Simulation summary

C₁₂H₂₀OS₄ (P1̄) by r2SCAN+rVV10 -> VB1–VB2 splitting 0.00 eV
Pt₃GaB (R32) by DFT-r2SCAN (remark: metallic, and in good metals electrons carry most of the heat) -> electronic contribution to the thermal conductivity at 300 K (Wiedemann–Franz law) 14 W/(m·K), ratio of bulk to shear moduli (K/G) 5.37, compressional wave velocity 3.93 km/s, S-wave velocity VS 1.52 km/s, average sound speed v_avg 1.72 km/s, θD 209 K, minimum lattice thermal conductivity κ_min 0.65 W/(m·K)
RaSrSmCu₃O₆ (P4mm) by DFT-r2SCAN -> formation enthalpy -2.08 eV/atom
In₂S₃ (indium sulphide) (Fddd) by DFT-r2SCAN -> 44 component of the elastic stiffness tensor in Voigt notation 28.6 GPa, 55 component of the elastic stiffness tensor in Voigt notation 23.0 GPa, 66 component of the elastic stiffness tensor in Voigt notation 35.9 GPa